Crystal  Symmetry  Case  Functional  Remark  Result
Co_2 cluster on β-Si3N4(10-10) with 4.5 NH2 and 4.5 NH groups per nm²  -  lowest form found, unreacted with the surface  r2SCAN+rVV10  this method missed its lab check; may include a change of the surface itself  binding energy per atom against isolated adatoms (positive if bound) 0.71 eV; energy to detach one atom as an isolated adatom 1.41 eV; binding energy per atom against free atoms (positive if bound) 2.08 eV
gas-phase abstraction Ru(acac)2(CO)2 + CH3 → Ru(CH3C(O)CHC(CH2)O)(acac)(CO)2 + CH4  -  acac: acetylacetonate  transition-state theory with Eckart tunneling on r2SCAN-D4//ωB97X-D3(BJ)  not checked against measurements  log10 of the rate constant in cm³ molecule⁻¹ s⁻¹ (100 °C, high-pressure limit) -15.8; log10 of the rate constant in cm³ molecule⁻¹ s⁻¹ (200 °C, high-pressure limit) -15.4; log10 of the rate constant in cm³ molecule⁻¹ s⁻¹ (300 °C, high-pressure limit) -15.1; log10 of the rate constant in cm³ molecule⁻¹ s⁻¹ (400 °C, high-pressure limit) -14.8
O(2×2)/Ru(0001) surface with hcp-site O at 1/4 ML coverage  -  C atom (bonded to H and 2 C, and to O of the surface) of intact adsorbed CpH, coverage 0.99 per nm²  r2SCAN on r2SCAN+rVV10 geometries  a bond of the surface opens  Bader charge of C (ground state) 0.50 e; Bader charge of C (with the core hole, counting its charge) -0.55 e; adsorbate's gain of Bader electrons with the core hole (which overstates the charge transfer) 1.01
H interstitial in 1:1:2 (In:Ga:Zn) amorphous In-Ga-Zn oxide  -  162-atom sample no. 3  HISS + transition-state theory with r2SCAN prefactors  a learned potential made the glass; the activation energy is too high, to judge by measurements  activation energy of the defect's diffusivity (charge +1, 100 to 400 °C) 0.99 eV; log10 of the diffusivity's Arrhenius prefactor in cm²/s (charge +1, 100 to 400 °C) -2.0
quartz (SiO2)  P3221, trigonal  hafnium–tin complex (Hf_Si–Sn_Si), charge -1, spin 1/2, about C1 symmetry, nucleus: Sn with 4 O at 1.99 to 2.06 Å, part of the defect and with the most spin  hybrid DFT (HSE06)  a lower, rearranged state exists; the isotropic part lacks core polarization  isotropic ¹¹⁹Sn hyperfine coupling a -14255 MHz; axial ¹¹⁹Sn hyperfine coupling b (A∥ = a + 2b) -223 MHz
an O vacancy near the interface of HfO2/SiO2 on Si0.75Ge0.25(001) strained to Si  -  1.3 Å into the amorphous SiO2 from interface 1, the upper (001) face of Si0.75Ge0.25 against SiO2, at a site bonded to 2 Si  hybrid DFT (HSE06)  one site in one model; one charge is only metastable; not converged with the cell's size; this method missed its lab check; includes rebonding  mass-weighted displacement ΔQ between the charge states (+1/0) 16.3 amu^½ Å
rhombohedral LaAlO3  -  ruthenium interstitial defect (Ru_i)  DD-RSH-CAM  a lower state may be missing; a further charge may be stable; a charge may not be stable; the carriers may be the host's own; this method missed its lab check  highest stable charge 6 e
Mo  Im-3m, cubic  random substitution of molybdenum by manganese, 3.0 per 100 lattice sites, begun with parallel moments, atoms at rest, averaged over directions  PBEsol + Kubo-Greenwood  functionals differ widely on it  residual resistivity of one spin channel alone (spin parallel to the starting moments) 29 μΩ cm; residual resistivity of one spin channel alone (spin antiparallel to the starting moments) 2.7 μΩ cm
the reaction Co(CO)3(NO)* → Co(CO)2(NO)* + CO* on Co/Si-terminated CoSi(100) precovered with 6.8 Cl per nm²  -  1.17 nm² cell  RPBE//rev-vdW-DF2  the surface itself rearranges; the layer rearranges into a higher form than its reference, and a lower one may exist  energy of the transition state relative to the gas-phase reactant 2.47 eV
a-InZnO (In:Zn = 1:2)  -  In atom (with a share of the trapped electrons; neighbours O at 2.11, 2.16, 2.24 and 2.26 Å; nearest metal In at 2.98 Å; 3.97 Å from the defect) at interstitial H (charge -1; as a hydroxyl; nearest metals Zn at 2.7 Å, In at 2.7 Å, Zn at 2.8 Å, Zn at 3.1 Å and Zn at 3.1 Å)  DFT (r2SCAN)  not checked against measurements; a learned potential made the glass; it may ionize in a larger cell; metals trap two of the electrons, and in HSE06 such forms are almost never as stable as charge +1; includes a lasting rearrangement of the glass; without the cell's charged background, about 0.2 eV higher per unit of positive charge; with the core hole its sign may differ  initial-state In 1s binding-energy shift (relative to its element's mean in the defect-free film) 0.12 eV; initial-state In 1s binding-energy shift (relative to the same atom without the defect) 0.16 eV
amorphous phase of In-Ga-Zn-O with 2:1:3 cation stoichiometry  -  O atom (bonded to 2 In and 1 Zn; 3.08 Å from the defect) at an O vacancy (charge 0; the missing O was bonded to 2 In and 1 Zn; nearest metals In at 1.7 Å, In at 2.2 Å, Zn at 2.4 Å, In at 3.0 Å and In at 3.1 Å)  HSE06 on r2SCAN geometries  such values missed their lab check; a learned potential made the glass  quadrupole coupling C_Q of ¹⁷O 3.97 MHz
the aqueous cleavage of the Si-N bond of SiF3-NHSiH3 (a cluster model of silicon nitride) by HF  -  2 further explicit waters, etchant at 1 mol/L, associative path  ωB97M-V/SMD//B3LYP-D4  this method missed its lab check  Gibbs energy of the product complex relative to the separated reactants (25 °C) -59.5 kJ/mol
fluorinated monoclinic HfO2(-111) surface (18.3 F/nm²)  -  Sn atom (bonded to 4 N) of intact adsorbed Sn(NMe2)4, coverage 0.76 per nm²  HSE06 ΔSCF on r2SCAN+rVV10 geometries  not checked against measurements; the surface is metastable, as it has a lower form; a bond of the surface opens  core-level Sn 3d5/2 binding-energy shift (relative to Sn bonded to 4 N in gaseous Sn(NMe2)4) 2.75 eV
hydrogen-terminated Si0.5Ge0.5 (100)-(2×1) with singly capped dimer atoms, modified by adding 3.3 × 10¹⁴ cm⁻² of HCl  -  recoil ejection of GeHSiCl3 from the surface, kick along the outward normal to the group GeHSiCl3 as a whole, which has 1 Ge-Ge and 1 Ge-Si bonds to the surface and whose Ge lies 3.46 Å below the highest atom, 1.22 nm² cell at 0 K, one trajectory after a recoil of 9.963 eV  r2SCAN molecular dynamics  -  force pulling the GeHSiCl3 back (at 18.39 fs) 2.56 eV/Å; force pulling the GeHSiCl3 back (at 35.99 fs) 3.13 eV/Å; force pulling the GeHSiCl3 back (at 55.79 fs) 3.07 eV/Å; force pulling the GeHSiCl3 back (at 90.99 fs) 0.60 eV/Å; force pulling the GeHSiCl3 back (at 126.19 fs) 0.21 eV/Å; force pulling the GeHSiCl3 back (at 137.19 fs) 0.74 eV/Å
cubic zinc-blende ZnO with 16.7% of the cations substituted by Li and 16.7% by Y  -  stress-free, one quasi-random Zn32Li8Y8O48 cell  r2SCAN+rVV10  -  effective coordination number of Zn 3.9; mean bond length of Zn 1.968 Å; effective coordination number of Y 4.0; mean bond length of Y 2.153 Å; effective coordination number of Li 3.8; mean bond length of Li 1.959 Å
wurtzite GaN  P63mc  Mn on Ga's site next to Zn on Ga's site, charge 0, spin 3/2, about Cs symmetry, nucleus: Ga with 4 N at 1.91 to 2.00 Å, 3.2 Å from the atom with the most spin, mean of 2 alike  hybrid DFT (HSE06)  the isotropic part lacks core polarization  isotropic ⁶⁹Ga hyperfine coupling a 25.2 MHz; axial ⁶⁹Ga hyperfine coupling b (A∥ = a + 2b) 1.49 MHz
a 6-layer stack of WSe2 in AbA BcB CaC BcB CaC BcB stacking  -  sites lettered from the bottom, anions in capitals  DFT (LDA)  not checked against measurements  valence band maximum relative to the vacuum above -5.022 eV; conduction band minimum relative to the vacuum above -4.070 eV
aqueous species Sn(C3H2O4)(OH)3(H2O)⁻  -  distorted octahedral, singlet, ligand bound by 2 carboxyl O; ligand, in any protonation state: malonate  B3LYP-D4/C-PCM with no outer waters  -  highest harmonic wavenumber 3806 cm-1
a-InGaO (In:Ga = 3:1)  -  O atom (bonded to 2 In and 1 Ga; 4.00 Å from the defect) at an O vacancy (charge +2; the missing O was bonded to 2 In and 1 Ga; nearest metals In at 2.3 Å, Ga at 2.3 Å, In at 2.4 Å, Ga at 3.2 Å and In at 3.4 Å)  DFT (r2SCAN)  not checked against measurements; a learned potential made the glass; includes a lasting rearrangement of the glass; without the cell's charged background, about 0.2 eV higher per unit of positive charge; with the core hole its sign may differ  initial-state O 1s binding-energy shift (relative to its element's mean in the defect-free film) 0.04 eV; initial-state O 1s binding-energy shift (relative to the same atom without the defect) 0.12 eV
Ta–O bond cleavage in TaO(OH)2-OTaO(OH)2 (a cluster model of Ta2O5) by H2PO4⁻ in aqueous solution  -  3 further explicit waters, etchant at 1 mol/L, a path on which the metal first binds the new group  ωB97M-V/C-PCM//B3LYP-D4  this method missed its lab check; includes the metal's uptake of water; the metal may hold too few waters; forms with a further bridge, which can be much lower, were left out  Gibbs energy of the product complex relative to the separated reactants (25 °C) -124.6 kJ/mol
reaction CuI* → Cu* + I* on Al-terminated θ-CuAl2(001) precovered with 3.4 CH3CH(CH2)CH3 per nm²  -  1.46 nm² cell  optB88-vdW//rev-vdW-DF2  this method puts whole depositions too far uphill; the surface itself rearranges  reaction energy (each species adsorbed separately) -0.38 eV
Ti2AlC  P63/mmc  P trapped at a vacancy of C  PBEsol on rescaled r2SCAN geometries  not checked against measurements  log10 of the vacancies per host atom needed to trap half of the P (100 °C) -22.4; log10 of the vacancies per host atom needed to trap half of the P (400 °C) -12.3; log10 of the vacancies per host atom needed to trap half of the P (800 °C) -7.6
a-InZnO (In:Zn = 1:5)  -  In atom (bonded to 5 O; 3.34 Å from the defect) at an O vacancy (charge +2; the missing O was bonded to 1 In and 3 Zn; nearest metals Zn at 1.7 Å, Zn at 1.9 Å, Zn at 2.5 Å, In at 2.7 Å and Zn at 3.3 Å)  LAK on r2SCAN geometries  such values missed their lab check, which had only other elements; a learned potential made the glass; includes a lasting rearrangement of the glass  quadrupole coupling C_Q of ¹¹⁵In 134 MHz
CF4 on rutile SnO2(110) with a fluorinated surface of 4.7 terminal and 4.7 bridging F per nm²  -  coverage 0.78 per nm², intact  rev-vdW-DF2//r2SCAN+rVV10  not checked against measurements; depends on the slab's thickness  adsorption energy (negative if bound) -0.15 eV